Relaxed structures from a DFT study of the etch step (*Ge)GeF3 + HF(g) + NH3(g) → *GeH + GeF4(g) + NH3(g) (HF breaking the last Ge-Ge back bond, with NH3 as the proton's relay; once the site has reacted with 2 HF) on Ge(100)-(2×1), with one H on each dimer atom

They can include metastable forms, forms that only their symmetry keeps from distorting, and reference structures, such as a clean host or a free molecule. Many lattices were held, and may come from another functional. Learned potentials proposed many of the starting structures, and made any amorphous part.

A slab (4 F, 56 Ge, 29 H and 1 N atoms), relaxed in r2SCAN+rVV10 with the first 32 atoms held:
90
Lattice="11.3135 0 0 0 11.3135 0 0 0 27.5" pbc="T T F"
H 3.677 0.849 6.007
H 9.331 0.846 6
H 4.808 1.98 6.007
H 10.467 1.982 6
H 0.846 3.674 6
H 6.505 3.677 6.007
H 1.982 4.811 6
H 7.637 4.808 6.007
H 3.674 6.503 6
H 9.334 6.505 6.007
H 4.811 7.639 6
H 10.465 7.637 6.007
H 0.849 9.334 6.007
H 6.503 9.331 6
H 1.98 10.465 6.007
H 7.639 10.467 6
Ge 2.828 0 6.937
Ge 8.485 0 6.937
Ge 0 2.828 6.937
Ge 5.657 2.828 6.937
Ge 2.828 5.657 6.937
Ge 8.485 5.657 6.937
Ge 0 8.485 6.937
Ge 5.657 8.485 6.937
Ge 1.414 1.414 8.352
Ge 7.071 1.414 8.352
Ge 4.243 4.243 8.352
Ge 9.899 4.243 8.352
Ge 1.414 7.071 8.352
Ge 7.071 7.071 8.352
Ge 4.243 9.899 8.352
Ge 9.899 9.899 8.352
Ge 0.016 5.64 9.745
Ge 5.67 0.002 9.78
Ge 11.286 0.021 9.76
Ge 2.829 2.847 9.767
Ge 8.507 2.793 9.764
Ge 5.63 5.683 9.762
Ge 2.853 8.459 9.761
Ge 8.465 8.497 9.767
Ge 7.085 4.26 11.082
Ge 9.916 7.065 11.099
Ge 1.417 9.9 11.08
Ge 4.274 1.467 11.165
Ge 1.4 4.234 11.213
Ge 7.052 9.888 11.244
Ge 9.876 1.387 11.268
Ge 4.254 7.079 11.269
Ge 2.831 11.31 12.45
Ge 8.52 5.62 12.458
Ge 11.312 8.498 12.463
Ge 5.753 2.89 12.563
Ge 0.004 2.821 12.67
Ge 2.762 5.688 12.672
Ge 5.655 8.505 12.742
Ge 8.447 11.27 12.729
Ge 7.239 7.043 13.944
Ge 1.425 1.288 13.965
Ge 4.117 4.077 13.974
Ge 9.87 4.284 13.999
Ge 1.322 7.164 14.025
Ge 9.944 9.787 14.032
Ge 4.14 9.989 14.031
Ge 7.012 1.448 14.084
H 6.482 5.94 14.741
Ge 5.088 0.532 15.301
Ge 3.242 2.21 15.273
Ge 10.817 6.14 15.279
Ge 9.061 7.904 15.308
Ge 2.26 9.043 15.286
Ge 0.473 10.78 15.266
Ge 8.457 2.885 15.412
F 4.531 7.264 15.58
F 7.041 9.869 15.633
Ge 4.629 5.53 15.892
H 9.368 2.007 16.296
H 7.607 3.768 16.347
H 6.583 9.364 16.459
H 2.848 2.683 16.688
H 11.229 5.735 16.711
H 0.106 11.212 16.704
H 5.355 0.256 16.796
H 8.74 8.204 16.784
H 2.59 8.711 16.761
F 3.214 5.433 16.918
F 5.854 5.564 17.148
H 4.953 8.739 17.355
H 6.209 7.719 17.528
N 5.958 8.707 17.502
H 6.169 9.118 18.404

A slab (4 F, 56 Ge, 29 H and 1 N atoms), relaxed in r2SCAN+rVV10 with the first 32 atoms held:
90
Lattice="11.3135 0 0 0 11.3135 0 0 0 27.5" pbc="T T F"
H 3.677 0.849 6.007
H 9.331 0.846 6
H 4.808 1.98 6.007
H 10.467 1.982 6
H 0.846 3.674 6
H 6.505 3.677 6.007
H 1.982 4.811 6
H 7.637 4.808 6.007
H 3.674 6.503 6
H 9.334 6.505 6.007
H 4.811 7.639 6
H 10.465 7.637 6.007
H 0.849 9.334 6.007
H 6.503 9.331 6
H 1.98 10.465 6.007
H 7.639 10.467 6
Ge 2.828 0 6.937
Ge 8.485 0 6.937
Ge 0 2.828 6.937
Ge 5.657 2.828 6.937
Ge 2.828 5.657 6.937
Ge 8.485 5.657 6.937
Ge 0 8.485 6.937
Ge 5.657 8.485 6.937
Ge 1.414 1.414 8.352
Ge 7.071 1.414 8.352
Ge 4.243 4.243 8.352
Ge 9.899 4.243 8.352
Ge 1.414 7.071 8.352
Ge 7.071 7.071 8.352
Ge 4.243 9.899 8.352
Ge 9.899 9.899 8.352
Ge 0.023 5.635 9.743
Ge 5.668 0.007 9.778
Ge 11.288 0.022 9.762
Ge 2.836 2.842 9.77
Ge 8.503 2.797 9.766
Ge 5.628 5.681 9.764
Ge 2.851 8.457 9.759
Ge 8.465 8.497 9.764
Ge 7.072 4.25 11.093
Ge 9.917 7.06 11.088
Ge 1.419 9.899 11.081
Ge 4.28 1.464 11.178
Ge 1.419 4.24 11.211
Ge 7.052 9.893 11.234
Ge 9.888 1.405 11.267
Ge 4.236 7.067 11.268
Ge 8.517 5.623 12.445
Ge 11.307 8.493 12.455
Ge 2.837 11.3 12.457
Ge 5.726 2.905 12.596
Ge 0.028 2.834 12.671
Ge 2.767 5.673 12.701
Ge 5.637 8.503 12.71
Ge 8.442 11.293 12.709
Ge 7.214 7.046 13.909
Ge 1.433 1.279 13.972
Ge 4.136 4.12 14.042
Ge 9.876 4.301 13.991
Ge 1.316 7.171 14.026
Ge 9.939 9.8 14.007
Ge 4.149 9.968 14.04
Ge 7.019 1.467 14.096
H 6.458 5.921 14.669
Ge 5.095 0.523 15.305
Ge 3.25 2.204 15.276
Ge 10.787 6.175 15.283
Ge 9.009 7.931 15.286
Ge 2.278 9.016 15.299
Ge 0.486 10.753 15.253
Ge 8.615 2.771 15.403
F 4.389 7.059 15.611
H 9.662 1.768 15.949
Ge 4.863 5.377 16.016
H 8.019 3.506 16.614
H 2.83 2.594 16.708
F 5.531 3.459 16.653
H 11.164 5.788 16.732
H 8.585 8.315 16.721
H 0.103 11.183 16.691
H 5.436 0.152 16.769
H 2.588 8.685 16.771
F 6.193 5.888 17.072
F 3.657 5.219 17.322
H 5.59 3.656 17.941
N 5.512 4.093 18.995
H 4.621 4.596 18.954
H 6.256 4.781 19.076
H 5.533 3.42 19.751

A slab (4 F, 56 Ge, 29 H and 1 N atoms), relaxed in r2SCAN+rVV10 with the first 32 atoms held:
90
Lattice="11.3135 0 0 0 11.3135 0 0 0 27.5" pbc="T T F"
H 3.677 0.849 6.007
H 9.331 0.846 6
H 4.808 1.98 6.007
H 10.467 1.982 6
H 0.846 3.674 6
H 6.505 3.677 6.007
H 1.982 4.811 6
H 7.637 4.808 6.007
H 3.674 6.503 6
H 9.334 6.505 6.007
H 4.811 7.639 6
H 10.465 7.637 6.007
H 0.849 9.334 6.007
H 6.503 9.331 6
H 1.98 10.465 6.007
H 7.639 10.467 6
Ge 2.828 0 6.937
Ge 8.485 0 6.937
Ge 0 2.828 6.937
Ge 5.657 2.828 6.937
Ge 2.828 5.657 6.937
Ge 8.485 5.657 6.937
Ge 0 8.485 6.937
Ge 5.657 8.485 6.937
Ge 1.414 1.414 8.352
Ge 7.071 1.414 8.352
Ge 4.243 4.243 8.352
Ge 9.899 4.243 8.352
Ge 1.414 7.071 8.352
Ge 7.071 7.071 8.352
Ge 4.243 9.899 8.352
Ge 9.899 9.899 8.352
Ge 5.663 0.013 9.773
Ge 11.292 0.022 9.753
Ge 2.821 2.846 9.766
Ge 8.499 2.807 9.772
Ge 0.017 5.634 9.759
Ge 5.635 5.677 9.765
Ge 2.862 8.449 9.764
Ge 8.466 8.494 9.76
Ge 7.051 4.231 11.115
Ge 9.886 7.048 11.11
Ge 1.416 9.894 11.07
Ge 4.279 1.48 11.16
Ge 1.427 4.25 11.232
Ge 7.063 9.902 11.215
Ge 9.906 1.414 11.254
Ge 4.223 7.033 11.273
Ge 2.813 0.023 12.43
Ge 0.002 8.481 12.442
Ge 8.468 5.62 12.493
Ge 5.618 2.96 12.618
Ge 0.029 2.835 12.69
Ge 2.865 5.56 12.749
Ge 5.669 8.487 12.67
Ge 8.492 11.277 12.679
Ge 4.144 9.953 13.948
Ge 1.489 1.333 14.015
Ge 7.069 1.489 13.982
Ge 9.869 4.31 14.015
Ge 1.353 7.122 13.953
Ge 7.218 7.089 13.983
Ge 10.003 9.826 14.006
Ge 4.43 4.374 14.299
H 6.384 6.133 14.876
Ge 5.074 0.591 15.088
Ge 3.314 2.38 15.249
Ge 2.273 9.008 15.219
Ge 10.82 6.196 15.267
Ge 9.069 7.98 15.287
Ge 0.529 10.795 15.277
Ge 8.445 2.901 15.407
H 4.706 5.853 16.119
H 9.315 2.025 16.335
H 7.531 3.76 16.312
F 5.838 9.037 16.536
H 5.549 0.086 16.65
H 11.214 5.82 16.719
H 5.245 7.384 16.713
H 8.681 8.349 16.737
H 2.677 8.601 16.668
H 0.168 11.135 16.74
H 2.971 2.487 16.759
N 4.723 6.52 16.945
H 3.777 6.805 17.201
H 5.167 6.077 17.746
Ge 5.165 10.137 17.77
F 3.58 10.838 17.833
F 4.714 8.731 18.714
F 6.348 10.786 18.836

A slab (4 F, 56 Ge, 29 H and 1 N atoms), relaxed in r2SCAN+rVV10 with the first 32 atoms held:
90
Lattice="11.3135 0 0 0 11.3135 0 0 0 27.5" pbc="T T F"
H 3.677 0.849 6.007
H 9.331 0.846 6
H 4.808 1.98 6.007
H 10.467 1.982 6
H 0.846 3.674 6
H 6.505 3.677 6.007
H 1.982 4.811 6
H 7.637 4.808 6.007
H 3.674 6.503 6
H 9.334 6.505 6.007
H 4.811 7.639 6
H 10.465 7.637 6.007
H 0.849 9.334 6.007
H 6.503 9.331 6
H 1.98 10.465 6.007
H 7.639 10.467 6
Ge 2.828 0 6.937
Ge 8.485 0 6.937
Ge 0 2.828 6.937
Ge 5.657 2.828 6.937
Ge 2.828 5.657 6.937
Ge 8.485 5.657 6.937
Ge 0 8.485 6.937
Ge 5.657 8.485 6.937
Ge 1.414 1.414 8.352
Ge 7.071 1.414 8.352
Ge 4.243 4.243 8.352
Ge 9.899 4.243 8.352
Ge 1.414 7.071 8.352
Ge 7.071 7.071 8.352
Ge 4.243 9.899 8.352
Ge 9.899 9.899 8.352
Ge 11.289 0.023 9.76
Ge 2.821 2.848 9.766
Ge 8.508 2.806 9.765
Ge 0.005 5.642 9.765
Ge 5.632 5.682 9.763
Ge 2.856 8.458 9.76
Ge 8.47 8.49 9.769
Ge 5.674 11.304 9.758
Ge 4.269 1.434 11.122
Ge 7.067 4.244 11.094
Ge 9.876 7.046 11.141
Ge 1.411 9.891 11.079
Ge 1.421 4.256 11.231
Ge 7.069 9.903 11.226
Ge 9.9 1.415 11.262
Ge 4.244 7.07 11.268
Ge 2.821 0.003 12.439
Ge 5.686 2.86 12.51
Ge 8.439 5.624 12.528
Ge 0.01 8.477 12.465
Ge 0.019 2.848 12.691
Ge 2.809 5.66 12.715
Ge 5.662 8.519 12.7
Ge 8.477 11.291 12.701
Ge 1.477 1.33 13.99
Ge 7.02 1.468 14.023
Ge 4.236 4.137 14.003
Ge 9.852 4.302 14.026
Ge 7.185 7.106 14.021
Ge 1.35 7.154 14.036
Ge 10.001 9.839 14.006
Ge 4.148 9.985 13.998
H 5.159 4.916 14.946
H 6.354 6.272 15.02
Ge 5.101 0.543 15.241
Ge 3.317 2.281 15.26
Ge 10.807 6.18 15.283
Ge 9.078 7.979 15.267
Ge 2.29 9.042 15.28
Ge 0.525 10.808 15.273
Ge 8.412 2.907 15.412
H 7.514 3.803 16.291
H 9.274 2.045 16.359
H 5.412 0.188 16.719
H 2.955 2.638 16.721
N 3.17 5.849 16.708
H 11.157 5.819 16.746
H 3.951 6.499 16.686
H 8.714 8.314 16.735
H 2.681 8.712 16.741
H 0.146 11.2 16.719
F 5.898 8.779 16.894
H 3.52 4.99 17.123
F 7.858 10.783 17.326
H 2.495 6.234 17.362
Ge 6.75 9.71 18.038
F 5.66 10.554 19.028
F 7.59 8.652 19.065

A slab (4 F, 56 Ge, 29 H and 1 N atoms), relaxed in r2SCAN+rVV10 with the first 32 atoms held:
90
Lattice="11.3135 0 0 0 11.3135 0 0 0 27.5" pbc="T T F"
H 3.677 0.849 6.007
H 9.331 0.846 6
H 4.808 1.98 6.007
H 10.467 1.982 6
H 0.846 3.674 6
H 6.505 3.677 6.007
H 1.982 4.811 6
H 7.637 4.808 6.007
H 3.674 6.503 6
H 9.334 6.505 6.007
H 4.811 7.639 6
H 10.465 7.637 6.007
H 0.849 9.334 6.007
H 6.503 9.331 6
H 1.98 10.465 6.007
H 7.639 10.467 6
Ge 2.828 0 6.937
Ge 8.485 0 6.937
Ge 0 2.828 6.937
Ge 5.657 2.828 6.937
Ge 2.828 5.657 6.937
Ge 8.485 5.657 6.937
Ge 0 8.485 6.937
Ge 5.657 8.485 6.937
Ge 1.414 1.414 8.352
Ge 7.071 1.414 8.352
Ge 4.243 4.243 8.352
Ge 9.899 4.243 8.352
Ge 1.414 7.071 8.352
Ge 7.071 7.071 8.352
Ge 4.243 9.899 8.352
Ge 9.899 9.899 8.352
Ge 0.01 5.64 9.743
Ge 5.67 0.002 9.785
Ge 11.291 0.022 9.762
Ge 2.828 2.843 9.771
Ge 8.51 2.795 9.76
Ge 5.627 5.685 9.761
Ge 2.851 8.46 9.756
Ge 8.465 8.496 9.767
Ge 7.092 4.265 11.074
Ge 9.914 7.065 11.102
Ge 1.421 9.897 11.082
Ge 4.273 1.463 11.176
Ge 1.388 4.229 11.206
Ge 7.054 9.884 11.247
Ge 9.892 1.401 11.265
Ge 4.237 7.074 11.264
Ge 8.516 5.625 12.462
Ge 0.006 8.492 12.463
Ge 2.843 11.288 12.466
Ge 5.758 2.905 12.554
Ge 0.018 2.819 12.695
Ge 2.732 5.685 12.657
Ge 5.646 8.487 12.736
Ge 8.467 11.278 12.708
Ge 4.1 4.096 13.938
Ge 1.432 1.253 13.987
Ge 9.867 4.298 14.013
Ge 7.209 7.018 13.958
Ge 1.324 7.171 14.043
Ge 9.963 9.799 14.021
Ge 7.025 1.454 14.056
Ge 4.149 9.961 14.063
H 6.471 5.934 14.781
Ge 3.261 2.205 15.248
Ge 5.117 0.529 15.298
Ge 10.797 6.171 15.295
Ge 9.025 7.933 15.289
Ge 2.287 9.012 15.344
Ge 0.493 10.747 15.306
Ge 8.455 2.886 15.41
Ge 4.422 5.394 15.994
H 9.363 2.006 16.297
H 7.589 3.755 16.345
F 4.905 7.046 16.286
H 2.872 2.76 16.627
F 2.79 5.513 16.623
H 5.531 0.195 16.745
H 11.168 5.789 16.742
H 8.609 8.319 16.725
H 0.084 11.175 16.728
H 2.629 8.623 16.788
F 5.204 4.532 17.311
F 2.867 0.185 17.527
H 3.367 0.865 18.071
H 4.579 2.633 18.33
N 4.114 1.925 18.897
H 4.816 1.508 19.501
H 3.462 2.423 19.495

A slab (4 F, 56 Ge, 29 H and 1 N atoms), relaxed in r2SCAN+rVV10 with the first 32 atoms held:
90
Lattice="11.3135 0 0 0 11.3135 0 0 0 27.5" pbc="T T F"
H 3.677 0.849 6.007
H 9.331 0.846 6
H 4.808 1.98 6.007
H 10.467 1.982 6
H 0.846 3.674 6
H 6.505 3.677 6.007
H 1.982 4.811 6
H 7.637 4.808 6.007
H 3.674 6.503 6
H 9.334 6.505 6.007
H 4.811 7.639 6
H 10.465 7.637 6.007
H 0.849 9.334 6.007
H 6.503 9.331 6
H 1.98 10.465 6.007
H 7.639 10.467 6
Ge 2.828 0 6.937
Ge 8.485 0 6.937
Ge 0 2.828 6.937
Ge 5.657 2.828 6.937
Ge 2.828 5.657 6.937
Ge 8.485 5.657 6.937
Ge 0 8.485 6.937
Ge 5.657 8.485 6.937
Ge 1.414 1.414 8.352
Ge 7.071 1.414 8.352
Ge 4.243 4.243 8.352
Ge 9.899 4.243 8.352
Ge 1.414 7.071 8.352
Ge 7.071 7.071 8.352
Ge 4.243 9.899 8.352
Ge 9.899 9.899 8.352
Ge 5.663 0.019 9.755
Ge 11.289 0.022 9.763
Ge 2.831 2.843 9.774
Ge 8.507 2.797 9.764
Ge 0.024 5.633 9.765
Ge 5.626 5.683 9.764
Ge 2.847 8.455 9.757
Ge 8.471 8.486 9.763
Ge 7.066 4.244 11.084
Ge 9.895 7.039 11.124
Ge 1.409 9.884 11.082
Ge 4.264 1.444 11.166
Ge 1.439 4.242 11.248
Ge 7.075 9.937 11.181
Ge 9.9 1.414 11.267
Ge 4.247 7.084 11.269
Ge 8.462 5.607 12.494
Ge 11.31 8.474 12.466
Ge 2.82 11.289 12.458
Ge 5.737 2.862 12.559
Ge 5.649 8.592 12.638
Ge 0.015 2.847 12.699
Ge 2.81 5.687 12.744
Ge 8.473 11.276 12.692
Ge 7.167 7.141 13.871
Ge 1.42 1.26 13.979
Ge 4.18 4.056 14.043
Ge 9.832 4.285 14.045
Ge 9.959 9.794 14.018
Ge 4.134 9.966 14.042
Ge 7.015 1.419 14.056
Ge 1.314 7.158 14.055
H 6.103 6.267 14.582
Ge 5.102 0.507 15.31
Ge 3.236 2.177 15.285
Ge 10.752 6.177 15.301
Ge 8.978 7.944 15.288
Ge 2.284 9 15.335
Ge 0.497 10.74 15.299
Ge 8.624 2.656 15.406
H 9.692 1.609 15.807
Ge 5.215 5.064 16.067
F 6.862 5.348 16.587
F 4.395 6.518 16.565
H 5.528 0.141 16.746
H 2.775 2.673 16.662
H 8.029 3.219 16.702
H 8.549 8.329 16.719
H 0.08 11.157 16.721
H 11.121 5.814 16.757
H 2.648 8.607 16.772
F 2.801 0.017 17.406
F 4.826 4.003 17.431
H 3.294 0.632 18.05
H 4.371 2.371 18.466
N 4.023 1.553 18.967
H 4.818 1.096 19.4
H 3.424 1.891 19.712

A slab (4 F, 56 Ge, 29 H and 1 N atoms), relaxed in r2SCAN+rVV10 with the first 32 atoms held:
90
Lattice="11.3135 0 0 0 11.3135 0 0 0 27.5" pbc="T T F"
H 3.677 0.849 6.007
H 9.331 0.846 6
H 4.808 1.98 6.007
H 10.467 1.982 6
H 0.846 3.674 6
H 6.505 3.677 6.007
H 1.982 4.811 6
H 7.637 4.808 6.007
H 3.674 6.503 6
H 9.334 6.505 6.007
H 4.811 7.639 6
H 10.465 7.637 6.007
H 0.849 9.334 6.007
H 6.503 9.331 6
H 1.98 10.465 6.007
H 7.639 10.467 6
Ge 2.828 0 6.937
Ge 8.485 0 6.937
Ge 0 2.828 6.937
Ge 5.657 2.828 6.937
Ge 2.828 5.657 6.937
Ge 8.485 5.657 6.937
Ge 0 8.485 6.937
Ge 5.657 8.485 6.937
Ge 1.414 1.414 8.352
Ge 7.071 1.414 8.352
Ge 4.243 4.243 8.352
Ge 9.899 4.243 8.352
Ge 1.414 7.071 8.352
Ge 7.071 7.071 8.352
Ge 4.243 9.899 8.352
Ge 9.899 9.899 8.352
Ge 0.021 5.638 9.747
Ge 5.67 0.005 9.78
Ge 11.29 0.022 9.76
Ge 2.828 2.847 9.767
Ge 8.503 2.799 9.766
Ge 5.625 5.684 9.765
Ge 2.853 8.454 9.763
Ge 8.463 8.499 9.759
Ge 7.076 4.258 11.091
Ge 9.912 7.067 11.088
Ge 1.417 9.896 11.08
Ge 4.273 1.47 11.167
Ge 1.421 4.246 11.221
Ge 7.05 9.882 11.235
Ge 9.893 1.406 11.264
Ge 4.236 7.063 11.279
Ge 2.838 11.302 12.446
Ge 8.516 5.631 12.451
Ge 11.307 8.492 12.457
Ge 5.725 2.908 12.58
Ge 0.027 2.837 12.677
Ge 2.772 5.67 12.72
Ge 5.646 8.491 12.726
Ge 8.462 11.274 12.694
Ge 7.224 7.039 13.942
Ge 1.433 1.272 13.967
Ge 7.023 1.445 14.044
Ge 9.88 4.311 13.994
Ge 1.307 7.17 14.031
Ge 9.951 9.801 14.017
Ge 4.133 9.96 14.026
Ge 4.169 4.126 14.07
H 6.502 5.929 14.759
F 4.272 7.102 15.152
Ge 5.111 0.503 15.278
Ge 3.263 2.197 15.258
Ge 10.792 6.173 15.305
Ge 9.026 7.936 15.301
Ge 2.273 9.015 15.306
Ge 0.488 10.764 15.276
Ge 8.489 2.865 15.37
Ge 4.67 5.567 16.03
H 9.39 1.99 16.268
H 7.646 3.75 16.307
H 5.47 0.155 16.746
H 2.868 2.58 16.706
H 11.179 5.777 16.743
H 8.597 8.325 16.731
H 0.088 11.222 16.698
H 2.622 8.675 16.766
F 3.187 5.608 16.976
H 5.327 3.079 17.135
F 5.776 6.558 17.055
N 5.287 4.029 17.495
H 7.062 6.085 17.786
H 6.187 4.259 17.918
H 4.56 4.069 18.205
F 7.72 5.558 18.227

A slab (4 F, 56 Ge, 29 H and 1 N atoms), relaxed in r2SCAN+rVV10 with the first 32 atoms held:
90
Lattice="11.3135 0 0 0 11.3135 0 0 0 27.5" pbc="T T F"
H 3.677 0.849 6.007
H 9.331 0.846 6
H 4.808 1.98 6.007
H 10.467 1.982 6
H 0.846 3.674 6
H 6.505 3.677 6.007
H 1.982 4.811 6
H 7.637 4.808 6.007
H 3.674 6.503 6
H 9.334 6.505 6.007
H 4.811 7.639 6
H 10.465 7.637 6.007
H 0.849 9.334 6.007
H 6.503 9.331 6
H 1.98 10.465 6.007
H 7.639 10.467 6
Ge 2.828 0 6.937
Ge 8.485 0 6.937
Ge 0 2.828 6.937
Ge 5.657 2.828 6.937
Ge 2.828 5.657 6.937
Ge 8.485 5.657 6.937
Ge 0 8.485 6.937
Ge 5.657 8.485 6.937
Ge 1.414 1.414 8.352
Ge 7.071 1.414 8.352
Ge 4.243 4.243 8.352
Ge 9.899 4.243 8.352
Ge 1.414 7.071 8.352
Ge 7.071 7.071 8.352
Ge 4.243 9.899 8.352
Ge 9.899 9.899 8.352
Ge 0.013 5.644 9.746
Ge 5.673 0.003 9.778
Ge 11.289 0.019 9.762
Ge 2.829 2.849 9.767
Ge 8.509 2.794 9.764
Ge 5.624 5.684 9.761
Ge 2.846 8.461 9.763
Ge 8.469 8.495 9.766
Ge 7.085 4.264 11.076
Ge 9.918 7.067 11.108
Ge 1.415 9.899 11.092
Ge 4.276 1.468 11.161
Ge 1.397 4.238 11.21
Ge 7.059 9.887 11.238
Ge 9.894 1.4 11.268
Ge 4.235 7.07 11.268
Ge 2.84 11.311 12.448
Ge 8.512 5.624 12.456
Ge 0.003 8.492 12.487
Ge 5.752 2.896 12.557
Ge 0.02 2.831 12.684
Ge 2.737 5.685 12.688
Ge 5.649 8.492 12.714
Ge 8.468 11.272 12.712
Ge 7.225 7.046 13.939
Ge 1.435 1.275 13.977
Ge 4.12 4.088 13.977
Ge 9.871 4.302 13.998
Ge 9.953 9.794 14.049
Ge 4.148 9.968 14.013
Ge 7.031 1.454 14.059
Ge 1.316 7.17 14.08
H 6.481 5.942 14.751
Ge 5.118 0.508 15.276
Ge 3.274 2.193 15.272
Ge 10.771 6.164 15.311
Ge 9.015 7.931 15.328
Ge 2.288 9.056 15.313
Ge 0.489 10.774 15.296
Ge 8.492 2.863 15.4
Ge 4.63 5.511 15.905
F 4.704 7.261 15.852
H 9.434 1.948 16.214
H 7.666 3.699 16.394
H 5.467 0.144 16.738
H 2.919 2.631 16.708
H 11.128 5.689 16.734
H 8.536 8.298 16.741
H 0.13 11.249 16.717
F 3.108 5.439 16.818
H 2.713 8.767 16.76
F 5.736 5.132 17.188
F 11.303 8.448 17.268
H 0.625 7.887 17.861
H 2.101 6.499 18.039
N 1.539 7.095 18.65
H 2.18 7.683 19.173
H 1.059 6.496 19.313

A slab (55 Ge and 26 H atoms), relaxed in r2SCAN+rVV10 with the first 32 atoms held:
81
Lattice="11.3135 0 0 0 11.3135 0 0 0 27.5" pbc="T T F"
H 3.677 0.849 6.007
H 9.331 0.846 6
H 4.808 1.98 6.007
H 10.467 1.982 6
H 0.846 3.674 6
H 6.505 3.677 6.007
H 1.982 4.811 6
H 7.637 4.808 6.007
H 3.674 6.503 6
H 9.334 6.505 6.007
H 4.811 7.639 6
H 10.465 7.637 6.007
H 0.849 9.334 6.007
H 6.503 9.331 6
H 1.98 10.465 6.007
H 7.639 10.467 6
Ge 2.828 0 6.937
Ge 8.485 0 6.937
Ge 0 2.828 6.937
Ge 5.657 2.828 6.937
Ge 2.828 5.657 6.937
Ge 8.485 5.657 6.937
Ge 0 8.485 6.937
Ge 5.657 8.485 6.937
Ge 1.414 1.414 8.352
Ge 7.071 1.414 8.352
Ge 4.243 4.243 8.352
Ge 9.899 4.243 8.352
Ge 1.414 7.071 8.352
Ge 7.071 7.071 8.352
Ge 4.243 9.899 8.352
Ge 9.899 9.899 8.352
Ge 11.291 0.022 9.759
Ge 2.822 2.844 9.765
Ge 8.509 2.805 9.767
Ge 0.007 5.638 9.761
Ge 5.633 5.68 9.763
Ge 2.857 8.457 9.761
Ge 8.469 8.492 9.766
Ge 5.674 11.307 9.762
Ge 4.269 1.437 11.131
Ge 7.068 4.244 11.095
Ge 9.876 7.042 11.131
Ge 1.418 9.896 11.079
Ge 1.412 4.242 11.226
Ge 7.071 9.902 11.226
Ge 9.902 1.412 11.264
Ge 4.246 7.068 11.268
Ge 0.001 8.484 12.448
Ge 5.69 2.865 12.522
Ge 8.447 5.62 12.522
Ge 2.831 11.311 12.451
Ge 0.021 2.836 12.702
Ge 2.798 5.647 12.698
Ge 5.668 8.516 12.698
Ge 8.477 11.293 12.702
Ge 1.485 1.316 14.006
Ge 7.011 1.459 14.028
Ge 4.217 4.125 14.009
Ge 9.852 4.299 14.03
Ge 7.191 7.099 14.011
Ge 1.332 7.151 14.005
Ge 10 9.83 14.004
Ge 4.164 9.981 14.008
H 5.067 4.96 14.979
H 6.349 6.253 14.99
Ge 5.124 0.519 15.286
Ge 3.326 2.258 15.284
Ge 10.795 6.189 15.282
Ge 9.059 7.99 15.283
Ge 2.306 9.007 15.27
Ge 0.537 10.777 15.272
Ge 8.403 2.906 15.408
H 7.509 3.803 16.291
H 9.265 2.041 16.353
H 5.496 0.131 16.736
H 2.944 2.653 16.728
H 11.185 5.817 16.732
H 8.665 8.371 16.728
H 2.687 8.622 16.718
H 0.151 11.159 16.72
